At the r²SCAN+SOC level, the (100) face of Ta3Pd [Cmmm] (thickness t = 6.9 Å) shows a surface formation energy of 2.79 J/m^2. At the r²SCAN+D3(BJ) level, the neutral point defect V_Ge (next to 6 Se) in ordered Sn0.5Ge0.5S0.75Se1.25 [P3m1] (calculated in a cell of 36 atoms) shows a mean radial shift ⟨Δr⟩ of the defect's first neighbours (negative if inward) of -0.022 Å and a displacement d_max of the most displaced host atom of 0.927 Å. According to DFT-PBEsol, VFeCoGa [F-43m] has an electronic density of states near the Fermi level (within about 0.4 eV) of 0.864 states/eV per atom, a degree of spin polarisation around EF of 43.56 % and a maximum local spin moment of 0.563 Bohr magnetons. According to DFT-PBEsol, Co substituting for Sn in rock-salt SnSe [Fm-3m] (6.25% Co) (remark: doubtful: the moment doesn't fit the electron count, so bands are partly filled on this k-mesh) has a M_tot per cell of 2.737 Bohr magnetons and a maximum local spin moment of 1.932 Bohr magnetons. According to r²SCAN+SOC, the (010) face of Ba2Ir2BGe2 [C2/m] (thickness t = 4.3 Å) (remark: doubtful: it includes the strain energy of another functional's geometry) has a surface formation energy of 1.06 J/m^2. According to DFT-r2SCAN, the point defect As_O (6-fold site) in SrCu2O3 [Pmmn] (1 of 24 replaced) has an electronic density of states near the Fermi level (within about 0.4 eV) of 0.300 states/eV per atom. According to DFT-HSE06, Hf substituting for Nb in D022 NbPd3 [I4/mmm] (1 in 9) has a substitution energy of -1.76 eV. At the PBEsol+D3(BJ) level, the (010) surface of LaAuS2 [C2/m] (9.2 Å film) (remark: doubtful: it includes the strain energy of another functional's geometry) shows a surface formation energy of 0.81 J/m^2.